Simulation summary

| compound | symmetry | theory | result |
|---|---|---|---|
| rhombohedral SrTiO2 | R-3m | r2SCAN+U | heat of formation -2.7 eV per atom |
| Bi2Co2O5 | Pnc2 | r2SCAN+U+rVV10 | crystallographic density Dx 8.49 g/cm3; decomposition energy ΔEd (compound minus competing phases) 96 meV/atom |
| LaPtPO | I4/mmm | r2SCAN+rVV10 | crystallographic density Dx 9.11 g/cm3; decomposition energy ΔEd (compound minus competing phases) 51 meV/atom; energy of cohesion 6.33 eV per atom; density of states at the Fermi level 0.35 per eV per atom |
| monoclinic FePdPt | C2/m | r²SCAN | incompressibility 205 GPa |